Within LDA (VWN), an orthorhombic Au₃Sc(001) slab (space group Pmmn) (thickness t = 5.0 Å) (remark: doubtful) is found to have a N(E) within ~0.2 eV of EF of 0.519 states/eV per atom. Within HSEsol, a trigonal InAuSb(112̄0) slab (space group P3m1) (thickness t = 10.1 Å) is found to have a work function of 4.6 eV. Li substituting for Ga in V6IrGa (space group Pm-3) (1 in 4) was studied in rMS-RPBEl (remark: doubtful: it includes the strain energy of another functional's geometry), where its ΔE_sub equals 2.6 eV. Within r2SCAN+SOC, In substituting for Bi (11-fold site) in a sheet of CuBi (1 in 16) is found to have a N(E) within ~0.4 eV of EF of 0.304 states/eV per atom. a tetragonal Bi₂CuU(100) slab (space group P4/nmm) (thickness t = 6.8 Å) was studied in DFT-PBEsol (remark: not the ground state), where its magnetization M equals 0.6 μB/atom. orthorhombic Cu₄AuHgSb₂S₈ (space group Amm2) was studied in TM, where its N(E) within ~0.4 eV of EF equals 0.330 states/eV per atom. Within MACE-MPA-0 (machine-learned potential), an orthorhombic In₂AuYb(001) slab (space group Cmcm) (thickness t = 7.5 Å) is found to have an E_surf of 0.8 J/m2. Within hybrid DFT (HSE06), the (100) surface of K3H2F (space group Immm) (7.7 Å film) is found to have a theoretical band gap of 3.5 eV. A film, in (100) orientation, of Al₂InP₂As (thickness: approx. 8 Å, indexing: ordered cell, substitution: Sb for outermost As) was studied in hybrid DFT (HSE06), where its EA equals 4.0 eV. Within DFT-PBEsol, a substitutional chlorine impurity at the oxygen site (Cl_O) (3-fold site) in monoclinic AuPt₂CaO₆ (space group C2/m) (1 out of 18) (remark: doubtful: the average over energy may be far from the value at the Fermi level itself, and can even change the other way) is found to have a N(E) within ~0.4 eV of EF of 0.264 states/eV per atom. a cubic AlPtRhMn(110) slab (space group F4̄3m) (thickness t = 6.4 Å) was studied in WC (remark: doubtful: it includes the strain energy of another functional's geometry), where its E_surf equals 1.8 J/m2. Within MACE-MPA-0 (machine-learned potential), a neutral indium vacancy (V_In) (4-fold site) in tetragonal Sn₄In₃AgBa₂ (space group P4̄m2) (relative to the pure elements, supercell of 30 atoms) is found to have a formation energy E_f of 0.2 eV.